First-principles data

Formula  System  Method  Result
Si(111) with one H on each top Si atom  etch step (*Si)GeCl3 + HF(g) → *SiH + GeCl3F(g) (HF breaking the last Ge-Si back bond), surface area of 1.15 nm² per cell  r2SCAN+rVV10  germanium-fluorine distance in the transition-state geometry, for the bond that forms 1.97 Å; silicon-hydrogen distance in the transition-state geometry, for the bond that forms 1.72 Å; interatomic F-H distance in the activated complex (bond cleaved by the reaction) 1.34 Å; interatomic Ge-Si distance in the activated complex (bond cleaved by the reaction) 2.82 Å; ν$_{imag}$ of the transition state (lower bound) 958 1/cm
H/Ge(100)-(2×1) with H-Ge-Ge-H dimers  etch step (*Ge)2(*GeH)GeH + HF(g) + H2O(g) → (*Ge)2(*GeH)GeF + H2(g) + H2O(g) (HF replacing H, with H2O as the proton's relay), simulation cell of 1.28 nm²  r2SCAN+rVV10  Ge-F distance at the transition state (a bond that the reaction forms) 2.03 Å; O-H distance at the transition state (a bond that the reaction forms) 1.02 Å; H-H distance at the transition state (a bond that the reaction forms) 0.93 Å; fluorine–hydrogen separation in the transition state for the bond that breaks 1.50 Å; oxygen–hydrogen separation in the transition state for the bond that breaks 1.34 Å; germanium–hydrogen separation in the transition state for the bond that breaks 1.80 Å